Crystal, Symmetry, System, Functional, Computed VBM–CBM gap [eV]
AlGaInAs3, "P3m1, #156", -, GW (G0W0 from PBE), 0.61
VCrO3, "R-3, #148", -, DFT-PBE, 0.00
BiCa6SiN2, "Fm-3m, #225", -, DFT-PBEsol, 0.00
MgPbSSe, "Pmm2, #25", -, DFT (LDA), 0.37
ZrSi3Ge4, P3m1, -, DFT-PBEsol, 0.00
Zn7Nb6, "R-3m, #166", under biaxial strain of -3% in the (0001) plane, DFT (LDA), 0.00
Al2Ga3In3As8, "P3m1, #156", under biaxial strain of -2.4% in the (0001) plane, DFT-PBE, 0.00
Bi2In2Pd3, "C2/m, #12", fixed Ni3In2Bi2 cell, DFT-r2SCAN, 0.00